Simulation summary

According to r2SCAN meta-GGA, the (20-23) surface of Ti3W2B4C3 in P-6m2 has a surface energy of 2.86 J/m2.

According to r2SCAN meta-GGA, trigonal Ga₃MnNi₂ in P-3m1 has a volume of 12.8 Å³/atom.

At the r2SCAN+rVV10 level, monoclinic HfPd₂Se₆Ta in Cm (spin-unpolarized) shows a volume of 22.7 Å³/atom.

At the PET-MAD, harmonic, on a structure that the potential relaxed and DFT didn't level, monoclinic RhS₄ScSr in P2₁/m shows a MLIP-predicted lowest ω_opt(Γ) (< 0 if imaginary) of 36 cm^-1, a maximum phonon frequency at Γ from a machine-learned interatomic potential (no NAC) of 388 cm^-1, a lowest phonon frequency at cell-doubling wavevectors from a machine-learning potential (negative if imaginary) of 21 cm^-1, a MLIP minimum phonon frequency ω_min (negative if imaginary, otherwise 0) of 0 cm^-1, a maximum phonon frequency (machine-learning potential) of 390 cm^-1 and an average phonon frequency from a machine-learning interatomic potential of 215 cm^-1.

According to HSE06 hybrid DFT, trigonal IO₇ScSe in P3 has a calculated direct gap E_g^dir of 5.91 eV.

At the r2SCAN meta-GGA level, orthorhombic CCo₃Fe₃ in Pbcm shows a calculated band gap E_g of 0.00 eV.

At the r2SCAN+rVV10 level, tetragonal Au₄Cd₃Si in I4/mmm shows a calculated band gap E_g of 0.00 eV.

According to r2SCAN meta-GGA, austenite (iron) has a total magnetic moment per atom of 2.81 μB per atom. Experimentally, Fe (fcc, Fm-3m) has a saturation moment per atom of 2.5 μB (film, metastable fcc, epitaxial, high-spin, lattice constant 3.65 A).

According to r2SCAN meta-GGA, the (101) facet of orthorhombic ReSiZr in Pnma has a surface energy of 2.15 J/m2.

According to r2SCAN meta-GGA, cubic CrGaNNb₃ in P2₁3 has a compression modulus of 199 GPa.

At the r2SCAN+rVV10 level, monoclinic As₂Mn₃ in C2/m shows a maximum magnetic moment on an individual atom of 4.09 μB, a magnetization of 0.00 T, an absolute spin polarisation at the Fermi level of 0.00 % and a lowest energy among non-FM spin configurations, referenced to FM of -230.6 meV per magnetic atom.

According to AMSET (on r2SCAN's bands), triclinic HgIn₄Se₉Zn₂ in P1 has an electron mobility μ_n in the solar cell of 302.1 cm2/V·s and a hole drift mobility in the PV cell of 23.9 cm2/V·s.

At the r2SCAN meta-GGA level, monoclinic InIr₂O₆ in P2₁/m shows a shear elastic modulus of 83 GPa and a Young's modulus E of 219 GPa.

At the r2SCAN meta-GGA level, orthorhombic Mn₄Si₃ in Cmcm shows a formation energy of -0.24 eV/atom.

According to r2SCAN meta-GGA, orthorhombic N₆NbSi₂Ta in Pmm2 has a formation energy of -1.05 eV/atom.

According to r2SCAN+rVV10, hexagonal BiGaO₂ in P6₃/mmc has a total magnetic moment per atom of 0.00 μB per atom.

At the r2SCAN meta-GGA level, the (100) facet of cubic CuGaMn₄Se₈ in F-43m shows a surface energy of 0.35 J/m2.

According to r2SCAN meta-GGA, triclinic Mo₂O₇Zn in P-1 has a volume of 12.8 Å³/atom.

According to r2SCAN+rVV10, the (001) facet of orthorhombic AsS₃Sb in Pnma has a surface energy of 0.19 J/m2.

According to r2SCAN+rVV10, rhombohedral NiRh₂Sb₃ in R-3c has a total magnetic moment per atom of 0.00 μB per atom.

According to r2SCAN+rVV10, tetragonal AgAlCd₂Te₄ in I-42m has a volume of 32.4 Å³/atom.

According to r2SCAN meta-GGA, orthorhombic AlHf₂O₃ in Cmmm has a total magnetic moment per atom of 0.00 μB per atom.

At the r2SCAN meta-GGA level, the (10-11) facet of trigonal O₆Tl₂W in P321 (remark: may be polar) shows a surface energy of 0.85 J/m2.

At the r2SCAN+U level, monoclinic Fe₂Mg₃Mo₄NiO₁₆Sc₂ in P2/m shows a volume of 11.6 Å³/atom.

At the r2SCAN+rVV10 level, ZrNb2O7 in P2/c shows a formation energy of -3.14 eV/atom.

According to r2SCAN+rVV10, monoclinic As₂Cd₄SiTe₃ in C2 has a formation energy of -0.31 eV/atom.

According to PBEsol+DMFT at 600 K with a fixed double counting, hexagonal Fe₆MoTi₂ in P6₃/mmc has a relative DMFT spectral weight of the magnetic ions at the poorer gap edge (taken as 0 for no gap or a gap set by a wide band) of 0.00 %.

At the rev-vdW-DF2 level, rhombohedral Cs₇SbSe₁₂Sn₇ in R3 shows a volume of 37.8 Å³/atom.

According to r2SCAN+D4, orthorhombic AsHfSe in Immm has a formation energy of -1.21 eV/atom.

According to r2SCAN+U, triclinic GeNiO₅Ru in P-1 has a maximum magnetic moment on an individual atom of 1.69 μB.

According to r2SCAN+U, triclinic AcFeO₆SrTa in P-1 has a volume of 13.3 Å³/atom.

At the r2SCAN+rVV10 level, MgAuScSiS4 in R-3 shows a formation energy of -1.17 eV/atom.